First-principles data

Within HSE06, N_O near the SiO2/Al0.25Ga0.75N heterointerface on the polar faces (2.5 Å into the amorphous SiO2 from interface 2, the N face, (000-1), of Al0.25Ga0.75N against SiO2, at a site bonded to 2 Si) (remark: one site in one model; this method missed its lab check; includes rebonding) is found to have a vertical trap level above E_V of Al0.25Ga0.75N, charge state 0 → +1 of 0.01 eV, a structural relaxation energy after vertical charging, q = 0 to q = +1 of 1.37 eV and a total mass-weighted displacement, +1/0 of 9.7 amu^½ Å.